DFT results

[one-shot HSE06 on r²SCAN+rVV10 orbitals and geometries] a free-standing (001) film of 6 cation layers cut from polar orthorhombic (Pca21) Hf0.5Zr0.5O2, polar axis c, Hf and Zr in alternate planes, with 2 HF taken up on each face per 26 Å² cell, faces named by its polarization as cut (remark: not checked against measurements; the film left that phase as it relaxed, and what it became depends on the search; sensitive to the arrangement of H; the k-mesh can miss a band edge): IE (positive polar face) = 7.31 eV, ionization energy of the negative polar surface = 7.30 eV, electron affinity χ of the positively poled surface = 1.59 eV, EA (negative polar face) = 1.59 eV, calculated band-gap energy (counting any surface states) = 5.72 eV
[one-shot HSE06 on r²SCAN+rVV10 orbitals and geometries] unsupported 6-cation-layer ZrO2 (100) slab cleaved from the monoclinic P21/c phase, with 1 × (O replaced by 2 F) on each face per 28 Å² cell (remark: not checked against measurements; the k-mesh can miss a band edge): E_vac − E_VBM averaged over both surfaces = 9.73 eV, electron affinity averaged over both surfaces = 4.25 eV, calculated band-gap energy (counting any surface states) = 5.48 eV
[one-shot HSE06 on r²SCAN+rVV10 orbitals and geometries] a free-standing (100) film of 8 cation layers cut from tetragonal (P42/nmc) HfO2, indexed on a 3.6 × 3.6 × 5.2 Å cell, with 1 × (O added as a peroxide) on each face per 37 Å² cell (remark: not checked against measurements; it may have no barrier to the lower form; only metastable; the k-mesh can miss a band edge): E_vac − E_VBM averaged over both surfaces = 7.25 eV, electron affinity averaged over both surfaces = 1.89 eV, calculated band-gap energy (counting any surface states) = 5.36 eV
[one-shot HSE06 on r²SCAN+rVV10 orbitals and geometries] 6-cation-layer unsupported (112) slab of anatase TiO2 (space group I41/amd), with 3 HF taken up on each face per 29 Å² cell (remark: this method missed its lab check; some molecules are loosely bound and turn easily; sensitive to the arrangement of H; the k-mesh can miss a band edge): E_vac − E_VBM(bulk) averaged over both surfaces = 8.79 eV